compound	space group	case	functional	E_vac − E_VBM [eV]
trigonal CaMg2Bi2	P-3m1	(0001) facet, 22.8 Å thin film	PBEsol+D3(BJ)	3.8